With DFT (r2SCAN), we obtain for monoclinic CrNi2Ga2 in P2/m a mean atomic volume of 13.7 Å3/atom.
Calculations on tetragonal La2NiO4 in I4/mmm with DFT (r2SCAN) yield a calculated VBM–CBM gap of 1.12 eV. When it is measured, the band gap is 4.0 eV (K2NiF4 type).